Calculated properties

Calculations on the reaction O-H* + HfI4 → O-HfI3* + HI on amorphous Ta2O5 with 4.7 OH per nm² (1.27 nm² cell) with optB88-vdW//r2SCAN+rVV10 (remark: r2SCAN+rVV10 missed its lab check on barriers; includes a surface proton's move; one patch of a glass that a learned potential made; the slab has a lower form) yield an activation energy from the adsorbed state of 0.85 eV. Calculations on the reaction Ni(Me-amd)2(g) + 2 Al(CH3)3(g) → Ni(s) + 2 Al(Me-amd)(CH3)2(g) + 1/3 C2H2(g) + 4/3 CH4(g) (Me-amd: N,N'-dimethylacetamidinate) with RPBE//rev-vdW-DF2 (remark: this method missed its lab check, putting depositions too far uphill) yield an electronic energy of reaction of -3.51 eV, a ΔG$_{rxn}$ (200 °C, each gas at 1 bar) of -3.69 eV, a ΔG$_{rxn}$ (300 °C, each gas at 1 bar) of -3.74 eV and a ΔG$_{rxn}$ (400 °C, each gas at 1 bar) of -3.78 eV. Calculations on the reaction HF(g) → F(surface) + 1/2 H2(g) on initially clean Cu(110) after adsorption of 22.3 F atoms per nm² (surface area of 0.72 nm² per cell) with RPBE//r2SCAN+rVV10 (remark: r2SCAN+rVV10 missed its lab check; a rebuilt layer, which a real surface needn't reach) yield an avg. reaction energy, zero to current coverage of 0.49 eV. With r2SCAN on HSE06 geometries, we obtain for the Mg$_{Al}$–H$_{i}$ pair in corundum (Al$_2$O$_3$) (charge +1, spin 1/2, about C1 symmetry, nucleus: Al with 6 O at 1.84 to 2.05 Å, 1.99 Å from the atom with the most spin) (remark: this charge is never the stable one; the sign means little, as η is near 1) a ²⁷Al quadrupolar coupling constant of -5.23 MHz. Calculations on the gas-phase ion-pair formation e⁻ + Hf(OMe)4(AsH3) → Hf(OMe)4⁻ + AsH3⁺ + e⁻ with B2GP-PLYP-D3(BJ)//ωB97X-D3(BJ) (remark: not checked against measurements) yield a 0 K thermochemical limit for the reaction of 10.64 eV. With B3LYP-D4/C-PCM with 12 explicit outer waters, we obtain for C$_2$H$_2$N$_3$⁻(aq) (singlet; ligand, in any protonation state: 1,2,3-triazole) a mean number of solute–H···OH₂ hydrogen bonds to the outer waters of 0.0 and a mean H-bond count with outer waters (solute as acceptor) of 4.7. Calculations on O$_{i}$ migration in titanium aluminum carbide Ti$_2$AlC in P6$_3$/mmc, No. 194 with DFT (r2SCAN) (remark: not checked against measurements; reaching this path from the most stable site may cost more) yield a 3D migration energy barrier E$_m$ without zero-point correction of 4.50 eV and an E$_m$ (3D diffusion, with ZPE) of 4.51 eV. With transition-state theory on optB88-vdW//r2SCAN+rVV10, we obtain for the reaction PhSH → S* + C6H5* + H* (in which further bonds part too; PhSH = benzenethiol) on clean Mo(110) (1.12 nm² slab cell, gas phase at 10 Pa) (remark: r2SCAN+rVV10 missed its lab check on sticking probabilities; with estimated vibrations) a log10(k/s⁻¹) from the adsorbed state at 250 °C of 8.6. With scalar-relativistic CCSD(T), we obtain for an isolated pair of neutral Ni and Ru atoms (lowest electronic state found, relative to the separate atoms) (remark: not checked against measurements) an interaction energy ΔE$_{int}$ at 0.3 Å of 7890.4 eV, an interaction energy ΔE$_{int}$ at 0.35 Å of 5301.5 eV, an interaction energy ΔE$_{int}$ at 0.4 Å of 3673.4 eV, an interaction energy ΔE$_{int}$ at 0.45 Å of 2621.1 eV, an interaction energy ΔE$_{int}$ at 0.5 Å of 1925.1 eV and an interaction energy ΔE$_{int}$ at 0.6 Å of 1022.4 eV. With r2SCAN+rVV10, we obtain for the hydroxyl-covered (111) facet of bixbyite-structured In$_2$O$_3$ carrying 3.4 bridged OH groups per square nanometer, after taking up 1.1 HF per square nanometer (surface area of 1.78 nm² per cell) (remark: a rebuilt layer, which a real surface needn't reach; from a provisional projection) a mean ICOHP per H–O bond, added H with 1 O neighbours of -9.15 eV and a mean ICOBI per H–O bond, added H with 1 O neighbours of 0.76. Calculations on SiH$_2$F$_2$ on Si-terminated CoSi$_2$(111) with rev-vdW-DF2 yield a ΔE$_{ZPE}$,ads of 0.02 eV, a net QTAIM charge on the adsorbate of -0.05 e, a Δφ on adsorption at 1.12 nm² per adsorbate of 0.32 eV and a highest adsorbate normal-mode frequency (harmonic approximation) of 2214 1/cm. With PBE0-D3(BJ), we obtain for the gas-phase reaction SbFCl2 → SbCl2 + F a Sb-F bond length to the leaving ligand in the reactant of 1.898 Å, a total Wiberg-Mayer bond index to the leaving ligand of 0.63, a relaxed force constant (1/compliance constant) of the scissile bond of 382 N/m, a q$_{Bader}$(leaving ligand) in the reactant of -0.71 e and an unrelaxed electronic dissociation energy of 445 kJ/mol. Calculations on Al-doped m-Hf$_{0.5}$Zr$_{0.5}$O$_2$ (P21/c), 12.5 cat% Al, with 3.12% compensating O vacancies (+2% biaxial strain relative to the polar phase's (001) plane, lowest-energy orientation for this phase, one Hf$_{14}$Zr$_{14}$Al$_4$O$_{62}$ SQS cell) with DFT (PBEsol) (remark: not checked against measurements) yield a mean static dielectric constant at fixed strain of 19.0, a static relative permittivity perpendicular to the film, strain fixed, long and twofold axes in-plane of 20.7, an ε$_∞$ (mean) of 4.89, a smallest principal component of the clamped static dielectric tensor of 16.5, an intermediate principal static dielectric constant at constant strain of 19.1 and a maximum principal static dielectric constant, strain-clamped of 21.5. With LAK with a full core hole on r2SCAN geometries, we obtain for an O atom (neighbours Zn at 1.97 Å (which has 4 O), Zn at 1.97 Å (4 O), In at 2.09 Å (5 O), In at 2.15 Å (5 O)) in amorphous oxide with a metal composition of In:Ga:Zn = 5:1:6 (no defects, quench #2, broadening = 1 eV, energy calibrated to expt. ZnO peak) (remark: such values missed their lab check; a learned potential made the glass) an O K-edge absorption onset at a cross section of 0.25 Mb of 532.19 eV, a centre of gravity of the oxygen K-edge X-ray absorption spectrum over 528–548 eV of 538.35 eV, an O K-edge XANES peak energy (peak 1 of 4) of 533.5 eV, an O K-edge absorption peak energy (2nd of 4 peaks) of 535.0 eV, an E$_{peak}$ (O K-edge absorption, peak 3 of 4) of 537.4 eV and a X-ray absorption peak energy E$_p$ (O K edge, 4th of 4 peaks) of 546.7 eV. With DFT (r2SCAN), we obtain for the Σ27 (552)[1-10] symmetric tilt grain boundary in fcc Al a largest cavity radius, center to nearest nucleus of 2.20 Å. Calculations on the gas-phase dissociative electron attachment e⁻ + Al(CH2Ph)Cl2 → AlCl2 + CH2Ph⁻ with ωB97M-V//ωB97X-D3(BJ) (remark: not checked against measurements) yield a 0 K thermochemical limit for the reaction of 2.23 eV. With transition-state theory on ωB97M-V//PBE0-D3(BJ) with Lindemann falloff, we obtain for the gas-phase reaction Al(CH3O)(CH3)2 → AlH(CH3)2 + HCHO (remark: this method missed its lab check on main-group rates; the saddle lies below the separated products) a log₁₀ of the unimolecular rate constant k$_{uni}$ (s⁻¹) at 300 °C in 100 Pa of N$_2$ of -4.7. Calculations on CH$_3$CNHCH$_3$* → CH$_3$CNHCH$_2$* + H* on Rh(111) with optB88-vdW//rev-vdW-DF2 (remark: not checked against measurements) yield a reaction energy with each species adsorbed separately of 0.10 eV. With RPBE//r2SCAN+rVV10, we obtain for the reaction Cu* + Hhfac(g) → Cu vacancy holding 1 H + Cu(hfac)(g) at a top Cu atom (originally bonded to 1 O) on Cu$_2$O (111) surface, no adsorbates (surface area of 1.24 nm² per cell) (remark: r2SCAN+rVV10 missed its lab check on which materials etch; its electronic state is in doubt) an overall energy of reaction per atom etched of 0.89 eV. Calculations on a Ga atom (bonded to 4 O; 3.19 Å from the defect) at an O vacancy (charge +2; the missing O was bonded to 2 In and 1 Zn; nearest metals Zn at 2.0 Å, In at 2.3 Å, In at 2.6 Å, Ga at 3.2 Å and Zn at 3.3 Å) in amorphous oxide with a metal composition of In:Ga:Zn = 3:1:2 with DFT (r2SCAN) (remark: such values missed their lab check; a learned potential made the glass) yield a quadrupole interaction constant C_Q of the ⁷¹Ga nucleus of 9.0 MHz and a quadrupolar asymmetry of 0.34. With r2SCAN ΔSCF on HSE06 geometries, we obtain for a Si atom (bonded to 4 O at 1.61 to 1.63 Å; 2.2 Å into the amorphous SiO2 from the SiO2/HfO2 interface nearest the channel's upper face) in a stack of Si(001)-supported HfO$_2$/SiO$_2$ containing La dopants (remark: atoms' shifts narrowly missed their lab check; one small model of the interface; the frozen core made Si's shifts 12% too large in test molecules; includes this model's interface dipole) a Si 2p chemical shift from the average binding energy in the bulk-like region of the elemental Si of 3.58 eV. Calculations on Bi at the coincidence interface of Cu(111) with β-Si3N4(0001) (one solute atom per 0.50 nm², matched at 9:1 surface cells, rotated by 0°, Si3N4 strained by -0.3% and -0.3%) with DFT (r2SCAN) (remark: this method missed its lab check; an idealized interface, with no sites tried inside the Si3N4; the conductor would break within itself first; the fracture surfaces are metastable; includes a transfer of charge that parted faces wouldn't have) yield a ΔW$_{sep}$ per solute atom (Rice-Wang), solute on the Si$_3$N$_4$ fracture surface, negative for embrittlement of -1.20 eV and a segregation-induced change in W$_{sep}$ per unit area (solute staying on the Si$_3$N$_4$ fracture surface) of -0.39 J m⁻². Calculations on the V$_{Hf}$–V$_{O}$ pair in hafnium zirconium oxide HfZrO$_4$ in Pc, No. 7 (polar orthorhombic phase, Hf and Zr in alternate (001) planes, charge -3, spin 1/2, on the O site with 2 Hf and 1 Zr at a mean 2.11 Å, about C1 symmetry, nucleus: O with 2 Hf at 2.10 to 2.32 Å and 2 Zr at 2.14 to 2.25 Å, 2.25 Å from the atom with the most spin) with DD-PBE0 on HSE06 geometries yield an a$_{iso}$(¹⁷O) of -16.1 MHz, an anisotropic ¹⁷O hyperfine coupling constant b (A∥ = a + 2b) of -4.72 MHz, a nuclear quadrupole coupling constant of ¹⁷O of -1.18 MHz and a net unpaired spin inside the atomic Voronoi polyhedron of 0.078 electrons. With DFT (r2SCAN), we obtain for wurtzite-structure AlN containing 16.7 at.% magnesium and 16.7 at.% titanium relative to total cations (film orientation (0001), 0% biaxial strain, single quasi-random Al$_{32}$Mg$_8$Ti$_8$N$_{48}$ supercell, mono-domain) (remark: not checked against measurements) a C$_{11}$ of 331 GPa, a C$_{12}$ of 137 GPa, a C$_{13}$ of 118 GPa, a C$_{33}$ of 261 GPa and a C$_{44}$ of 103 GPa. With ωB97M-V/SMD//B3LYP-D4, we obtain for the second transition state of NH$_3$-aided water attack on the SiGe model cluster SiH$_2$(GeH$_3$)-GeH$_3$ in aqueous solution (Si–Ge cleavage pathway) (3 further explicit waters, etchant at 1 mol/L, direct path with no adduct; at this point: H transfer) an IAO net charge q(Si) of the central atom of 0.89 e and a charge of the departing Ge atom in the intrinsic atomic orbital basis of -0.11 e. Calculations on the reaction [C4H11N]* + MoO2Cl2 → [C4H11N]·MoO2Cl2 at a full inhibitor layer of butylamine (bound by BuNH2 → C4H11N*; 1.7 per nm²), less one molecule per cell, on amorphous Si3N4 with 4.3 NH2 and 4.3 NH per nm² (1.16 nm² cell) with r2SCAN+rVV10 (remark: one patch of a glass that a learned potential made; the reference layer relaxed to a lower form; the slab has a lower form) yield a Bader partial charge on the reacting Si atom in the transition-state structure of 3.09 e, a Bader partial charge on the reacting N atom in the transition-state structure of -1.27 e and a Bader partial charge on the reacting Mo atom in the transition-state structure of 2.46 e. With transition-state theory on HSE06-D3(BJ)//r2SCAN+rVV10, we obtain for TiCl4 adsorbed on a full inhibitor layer of bis(dimethylamino)dimethylsilane (bound by SiMe2(NMe2)2 + H* → SiC4H12N* + C2H7N; 2.0 per nm²), less one molecule per cell, on amorphous TiO$_2$ film surface with an areal OH density of 4.1/nm² (A = 1.46 nm² per cell) (remark: not checked against measurements; one patch of a glass that a learned potential made; with estimated vibrations) an Arrhenius desorption activation energy of the intact molecule at 250 °C of 1.23 eV, a base-10 logarithm of the rate constant for desorption of the intact molecule in s⁻¹ at 150 °C of 2.3, a base-10 logarithm of the rate constant for desorption of the intact molecule in s⁻¹ at 250 °C of 5.2 and a base-10 logarithm of the rate constant for desorption of the intact molecule in s⁻¹ at 350 °C of 7.1. With rev-vdW-DF2, we obtain for NH(ads) on δ-Ni$_2$Si(100), Ni termination, axes chosen so that b < a < c (in-plane cell area 1.05 nm²) (remark: not checked against measurements; the surface itself rearranges) an average formation energy per adsorbate at a coverage of 11.5 nm⁻², relative to gas-phase NH$_3$ and H$_2$ of 0.40 eV and an average formation energy per adsorbate at a coverage of 13.4 nm⁻², relative to gas-phase NH$_3$ and H$_2$ of 0.54 eV. With ωB97M-V/C-PCM//B3LYP-D4, we obtain for cleavage of the Sn–O bond by the oxygen atom of NH$_2$OH in a Sn(OH)$_3$-OSn(OH)$_3$ cluster representing SnO$_2$ in water (3 added explicit waters, c(etchant) = 1 mol/L, via initial addition of the new group to the metal) (remark: this method missed its lab check; includes the metal's uptake of water; the metal may hold too few waters; forms with a further bridge, which can be much lower, were left out) a ΔG(separated reactants → Int3, 25 °C) with the bond unbroken and a new metal-bound group other than H₂O of -52.2 kJ/mol and a G$_{rel}$ of the product complex (25 °C, reference: infinitely separated reactants) of -48.4 kJ/mol. Calculations on the etch step (*O)3Si(CH3) + H2O(g) → (*O)2Si(CH3)(OH) + *OH (H2O breaking the Si-O back bond) on amorphous SiO2 with 4.1 Si-CH3 per nm² (at the Si that starts bonded to O at 1.62, O at 1.64, O at 1.67 and C at 1.85 Å, whose 1.62 Å bond breaks, 1.45 nm² cell) with HSE06-D3(BJ)//r2SCAN+rVV10 with a CCSD(T) cluster correction (remark: not checked against measurements; may include the release of crowding strain; one patch of a glass that a learned potential made; one site of one small amorphous model) yield an E(product) − E(separated reactants) of 0.37 eV. With DFT (r2SCAN), we obtain for the In$_{Zn}$–Mg$_{Zn}$ pair in wurtzite OZn (charge +1, atom: In with 4 O at 2.06 to 2.07 Å, part of the defect) a ground-state Bader charge of In of 1.80 e. With binary-encounter-Bethe (BEB) theory on Hartree-Fock orbitals with an ωB97M-V threshold, we obtain for gaseous SiMe2(iBu) (name: isobutyldimethylsilicon) (remark: not checked against measurements) a peak electron-impact TICS of 20.1 Å² and an electron energy at which the ionization cross section peaks of 70 eV.